SevenNet-l3i5 (machine-learned potential) gives chalcopyrite lithium indium ditelluride a lowest zone-center optical phonon frequency (negative if imaginary) of 39.79 1/cm.
PBE+D3 predicts that CdZnSSe in Pmm2 (+2.25% biaxial strain in the (100) plane) has a lowest zone-center optical phonon frequency (negative if imaginary) of 60.33 1/cm.
MACE-MPA-0 (machine-learned potential) predicts that monoclinic RuCo2PtSi8 in P2/m, No. 10 has a lowest zone-center optical phonon frequency (negative if imaginary) of 46.95 1/cm.
rigid-ion Morse (force field) predicts that ZrGeO4 in P-4m2 has a lowest zone-center optical phonon frequency (negative if imaginary) of -164.7 1/cm.
PBEsol gives trigonal SiGe in P3m1, No. 156 ((0001)-plane biaxial strain: +2%) a lowest zone-center optical phonon frequency (negative if imaginary) of 55.78 1/cm.
PBEsol gives rhombohedral Al2AsSb in R3m, No. 160 (under uniaxial strain of +2% in the [11-20] direction) a lowest zone-center optical phonon frequency (negative if imaginary) of 55.32 1/cm.
PBE gives tetragonal W3MoO12 in P4, No. 75 ((001)-plane biaxial strain: +0.75%) a lowest zone-center optical phonon frequency (negative if imaginary) of -287.2 1/cm.
PBEsol gives tetragonal Cd2HgSeTe2 in I-4m2, No. 119 a lowest zone-center optical phonon frequency (negative if imaginary) of 24.64 1/cm.
PBE gives gamma-nitrate of potash (under uniaxial strain of +1% in the [1-100] direction) a lowest zone-center optical phonon frequency (negative if imaginary) of 70.45 1/cm, a direction-averaged optical dielectric constant of 2.131 and a mean long-wavelength refractive index of 1.460. In experiments on unstrained KNO3 (Pnma), the refractive index is 1.335 (at 589 nm, lower of two listed indices).
SevenNet-l3i5 (machine-learned potential) gives Pb2HfZrO6 in P4/mmm a lowest zone-center optical phonon frequency (negative if imaginary) of -124.6 1/cm.
PBEsol predicts that orthorhombic MnNiF4 in Cmmm, No. 65 has a lowest zone-center optical phonon frequency (negative if imaginary) of 65.86 1/cm.
LDA predicts that trigonal Mg2ZnO3 in P-3m1, No. 164 ((0001)-plane biaxial strain: +1%) has a lowest zone-center optical phonon frequency (negative if imaginary) of 145.4 1/cm.
MACE-MPA-0 (machine-learned potential) predicts that tetragonal Na4MgAu in I422, No. 97 has a lowest zone-center optical phonon frequency (negative if imaginary) of 34.80 1/cm.
MACE-MPA-0 (machine-learned potential) gives monoclinic CdMn2ZnTe4 in Cm, No. 8 a lowest zone-center optical phonon frequency (negative if imaginary) of 29.88 1/cm.
PET-OMAD-S (machine-learned potential) predicts that GaB4As5 in Cm has a lowest zone-center optical phonon frequency (negative if imaginary) of 84.40 1/cm.
MACE-MPA-0 (machine-learned potential) predicts that orthorhombic GaSbSe3 in Immm, No. 71 has a lowest zone-center optical phonon frequency (negative if imaginary) of -83.88 1/cm.
PBEsol gives rhombohedral ScInN2 in R-3m, No. 166 (under uniaxial strain of -4.5% in the [0001] direction) a lowest zone-center optical phonon frequency (negative if imaginary) of 152.7 1/cm and a direction-averaged optical dielectric constant of 9.092.
LDA gives trigonal GaAlAsSb in P3m1, No. 156 ((0001)-plane biaxial strain: +0.8%) a lowest zone-center optical phonon frequency (negative if imaginary) of 50.76 1/cm.
r²SCAN gives 4H-GeC in P63mc (+2% biaxial strain in the (0001) plane) a lowest zone-center optical phonon frequency (negative if imaginary) of 123.9 1/cm.
PBEsol predicts that monoclinic elemental silicon (Si) in C2/m, No. 12 (under biaxial strain of +1.6% in the (001) plane, other dimensions fixed) has a lowest zone-center optical phonon frequency (negative if imaginary) of 84.98 1/cm.
PET-OMat-S (machine-learned potential) predicts that tetragonal trisodium orthovanadate (Na3VO4) in I-42m, No. 121 has a lowest zone-center optical phonon frequency (negative if imaginary) of 134.7 1/cm.
PBEsol predicts that SnSi3C4 in P-43m (-3.6% uniaxial strain along [111], other dimensions held) has a lowest zone-center optical phonon frequency (negative if imaginary) of 217.1 1/cm, a direction-averaged optical dielectric constant of 8.001 and a mean long-wavelength refractive index of 2.829.
PET-OMat-S (machine-learned potential) gives a two-dimensional crystal of TiGePTe2 a lowest zone-center optical phonon frequency (negative if imaginary) of 10.24 1/cm.
MACE-MPA-0 (machine-learned potential) gives cubic palladium ditelluride (PdTe2) in Pa-3, No. 205 (under 2 GPa) a lowest zone-center optical phonon frequency (negative if imaginary) of 41.57 1/cm.
PET-MAD-S 1.6 (machine-learned potential) gives cubic copper dialuminide (CuAl2) in Fm-3m, No. 225 (at the lattice parameters of PtAl2) a lowest zone-center optical phonon frequency (negative if imaginary) of 223.2 1/cm.
SevenNet-l3i5 (machine-learned potential) predicts that orthorhombic GeSiO4 in Cmmm, No. 65 (at the lattice parameters of TiSiO4) has a lowest zone-center optical phonon frequency (negative if imaginary) of 208.4 1/cm.
PET-OMAD-S (machine-learned potential) gives monoclinic NbSiC2 in Pm, No. 6 a lowest zone-center optical phonon frequency (negative if imaginary) of 74.85 1/cm.
PBEsol gives Si3N4 in Fd-3m (on the lattice of Ge3N4) a lowest zone-center optical phonon frequency (negative if imaginary) of 241.3 1/cm, a direction-averaged optical dielectric constant of 6.122, a mean long-wavelength refractive index of 2.474 and an optical anisotropy Δn (ne − no) of 0.000. When unstrained Si3N4 (amorphous) is measured, the electronic permittivity is 3.8 and the refractive index is 2.05.
PBEsol gives cubic strontium hafnium oxide (remark: doubtful) a lowest zone-center optical phonon frequency (negative if imaginary) of -33.82 1/cm.
PBE predicts that trigonal ZnCd2Se2Te in P3m1, No. 156 has a lowest zone-center optical phonon frequency (negative if imaginary) of 31.48 1/cm.
MACE-MPA-0 (machine-learned potential) predicts that tetragonal Ca2Cd2O3S in P4/mmm, No. 123 has a lowest zone-center optical phonon frequency (negative if imaginary) of -109.0 1/cm.
EAM (force field) predicts that monoclinic Fe6Co2PtNi3 in Pm, No. 6 has a lowest zone-center optical phonon frequency (negative if imaginary) of 85.56 1/cm.